First-principles data

With HSE, we obtain for L10 FeCo a calculated E_gap of 0.00 eV. In experiments on FeCo (phase not stated), the band gap is 0 eV (metallic, no gap).